First-principles data

With r2SCAN on r2SCAN+rVV10 geometries, we obtain for a C atom (bonded to 3 C, and to Ru of the surface) of intact adsorbed Pt(MeCp)Me3 on pristine RuAl (110) facet (coverage 1.00 per nm²) (remark: partly dissociated, with a bond stretched by over 18%; at best metastable, as a reacted form is lower) a Bader charge of C (ground state) of -0.07 e, a Bader charge of C (with the core hole, counting its charge) of -1.15 e and an adsorbate's gain of Bader electrons with the core hole (which overstates the charge transfer) of 0.84.

Calculations on a C atom (bonded to O and Cr; one of 5 alike) of intact adsorbed Cr(CO)6 on unpassivated silicon (100) in the p(2×2) tilted-dimer structure (coverage 0.85 per nm²) with r2SCAN on r2SCAN+rVV10 geometries yield a Bader charge of C (ground state) of 0.92 e and a range of the initial-state C 1s shifts over the like atoms (highest less lowest) of 0.66 eV.

Calculations on a C atom (in C2H3O2; bonded to 2 O and C) of reacted acetic acid (split into C2H3O2 (on Hf) and H (on O)) on hydroxylated monoclinic HfO2(001), with 7.6 bridging OH per nm² (coverage 0.95 per nm²) with r2SCAN on r2SCAN+rVV10 geometries (remark: other products may be lower; less sure, as electrons probably drifted into a level that the hole pulls down) yield a Bader charge of C (with the core hole, counting its charge) of 0.46 e and an adsorbate's gain of Bader electrons with the core hole (which overstates the charge transfer) of 0.20.

Calculations on a C dopant on an O site complexed with a C dopant on a Si site in alpha-quartz SiO₂ [P3₂21, trigonal] (charge 0, atom: C with 1 C at 1.36 Å, 1 O at 1.40 Å and 1 Si at 1.88 Å, part of the defect) with r2SCAN meta-GGA yield a Bader charge of C (ground state) of 0.02 e.

With r2SCAN on r2SCAN+rVV10 geometries, we obtain for a C atom (in C7H9Ru; bonded to H, 2 C and Ru; one of 4 alike) of the adsorbed product of the step N-H* + Ru(EtCp)2 → N-Ru(EtCp)* + EtCpH on β-Si₃N₄(0001) surface with 6.0 NH₂ and 6.0 NH groups per nm² (coverage 0.67 per nm²) (remark: the product may have lower forms) a Bader charge of C (ground state) of -0.15 e, a Bader charge of C (with the core hole, counting its charge) of -1.22 e, an adsorbate's gain of Bader electrons with the core hole (which overstates the charge transfer) of 0.30 and a range of the initial-state C 1s shifts over the like atoms (highest less lowest) of 0.22 eV.

Calculations on a C atom (bonded to 2 H, C and Ga; one of 3 alike) of intact adsorbed GaEt3 on O(2×2)/Ru(0001) surface with hcp-site O at 1/4 ML coverage (coverage 0.99 per nm²) with r2SCAN on r2SCAN+rVV10 geometries (remark: at best metastable, as a reacted form is lower) yield a Bader charge of C (ground state) of -0.35 e, a Bader charge of C (with the core hole, counting its charge) of -1.17 e and an adsorbate's gain of Bader electrons with the core hole (which overstates the charge transfer) of 0.37.

With r2SCAN on r2SCAN+rVV10 geometries, we obtain for a C atom (in a molecule with no bond to the surface; bonded to 3 H and Si; C-Si 1.84 Å) of intact adsorbed SiMe3Cl on amorphous Al2O3 with 7.2 OH per nm² (coverage 0.90 per nm²) (remark: one small patch, and a learned potential made the glass; the surface is metastable, as it has a lower form; at best metastable, as a reacted form is lower) a Bader charge of C (ground state) of -0.89 e, a Bader charge of C (with the core hole, counting its charge) of -1.49 e and an adsorbate's gain of Bader electrons with the core hole (which overstates the charge transfer) of 0.10.

With r2SCAN on r2SCAN+rVV10 geometries, we obtain for a C atom (bonded to O and Mo, and to Co of the surface) of intact adsorbed Mo(CO)6 on adsorbate-free CoSi₂(111) cut to expose an intact Si-Co-Si sandwich layer (coverage 0.91 per nm²) (remark: at best metastable, as a reacted form is lower) a Bader charge of C (ground state) of 0.30 e, a Bader charge of C (with the core hole, counting its charge) of -0.39 e and an adsorbate's gain of Bader electrons with the core hole (which overstates the charge transfer) of 1.15.

Calculations on the H interstitial in 4H-SiC [P6₃mc, hexagonal] (4H polytype, charge +1, atom: C with 1 H at 1.11 Å and 4 Si at 1.94 to 2.01 Å, 1.1 Å from the defect) with r2SCAN meta-GGA yield a Bader charge of C (ground state) of -2.26 e and a change in the Bader charge of C (from the perfect crystal) of 0.47 e.

Calculations on a C atom (in C14H17Ru; bonded to 2 H and 2 C; one of 2 alike) of the adsorbed product of the step Ru(EtCp)2 → C14H17Ru* + H* (Ru(EtCp)2 dissociates at a C-H bond of an ethyl's CH3) on bare Ir(111) (coverage 0.98 per nm²) with r2SCAN on r2SCAN+rVV10 geometries (remark: the product may have lower forms) yield a Bader charge of C (ground state) of -0.01 e, a Bader charge of C (with the core hole, counting its charge) of -1.07 e, an adsorbate's gain of Bader electrons with the core hole (which overstates the charge transfer) of 0.45 and a range of the initial-state C 1s shifts over the like atoms (highest less lowest) of 0.10 eV.

Calculations on a C atom (in C3H7Cl2Si; bonded to 3 H and C) of reacted Si(nPr)Cl3 (split into C3H7Cl2Si (on Ti) and Cl (on Ti)) on pristine TiN (100) facet (coverage 0.86 per nm²) with r2SCAN on r2SCAN+rVV10 geometries (remark: other products may be lower) yield a Bader charge of C (ground state) of 0.00 e, a Bader charge of C (with the core hole, counting its charge) of -1.10 e and an adsorbate's gain of Bader electrons with the core hole (which overstates the charge transfer) of 0.43.

With r2SCAN on r2SCAN+rVV10 geometries, we obtain for a C atom (bonded to 3 H and Si; one of 3 alike) of intact adsorbed SiMe3(NMe2) on bare cubic TaN(100), distorted (coverage 0.65 per nm²) (remark: the thin slab distorts; the surface is metastable, as it has a lower form; at best metastable, as a reacted form is lower; the hole is probably overscreened in this small cell) a Bader charge of C (with the core hole, counting its charge) of -1.45 e and an adsorbate's gain of Bader electrons with the core hole (which overstates the charge transfer) of 0.50.